Calculated properties

FeCoPt6Cu8 in P-1 was studied in WC, where its magnetic moment per atom equals 0.31 Bohr magnetons per atom.
Within HSEsol, PtNi<sub>3</sub> (100) in I4/mmm, No. 139 (thickness t = 5.4 Å) (remark: doubtful: the cells may be in different spin or electronic states, so their differences needn't come from the stated change) is found to have a magnetic moment per atom of 0.82 Bohr magnetons per atom.
Ti<sub>3</sub>CrN<sub>4</sub> (11-20) in R-3m, No. 166 (thickness t = 7.4 Å) was studied in HSE06 hybrid DFT, where its magnetic moment per atom equals 0.41 Bohr magnetons per atom.
Within DFT-LDA, Fe11Si in Cmmm is found to have a magnetic moment per atom of 1.77 Bohr magnetons per atom.
Within HSE12, InMnI<sub>3</sub> in C2/m, No. 12 (remark: not the ground state) is found to have a magnetic moment per atom of 1.00 Bohr magnetons per atom.
CoNiZnGe (110) in F-43m, No. 216 (thickness t = 6.0 Å) was studied in HSE06 hybrid DFT (remark: doubtful), where its magnetic moment per atom equals 0.36 Bohr magnetons per atom.
Mn<sub>2</sub>IrRh<sub>2</sub>PtGa<sub>2</sub> in P-4m2, No. 115 was studied in DFT-LDA, where its magnetic moment per atom equals 1.10 Bohr magnetons per atom.
Within r2SCAN meta-GGA, DyCo2Si2 in I4/mmm is found to have a magnetic moment per atom of 0.98 Bohr magnetons per atom.
Within r2SCAN+rVV10, In<sub>2</sub>MnTeO<sub>8</sub> (100) in Cmmm, No. 65 (thickness t = 9.9 Å) is found to have a magnetic moment per atom of 0.14 Bohr magnetons per atom.
IrCo2 in P-6m2 was studied in HISS (remark: not the ground state; doubtful: the run may have ended in a false, metastable or unconverged electronic or spin state), where its magnetic moment per atom equals 1.58 Bohr magnetons per atom.
Eu<sub>4</sub>Zn<sub>7</sub>CuGa<sub>8</sub> in I-42m, No. 121 was studied in DFT (PBEsol) (remark: not the ground state), where its magnetic moment per atom equals 1.38 Bohr magnetons per atom.
Within DFT (PBEsol), the (001) surface of Cr4SnS8 in F-43m (15.0 Å film) is found to have a magnetic moment per atom of 0.87 Bohr magnetons per atom.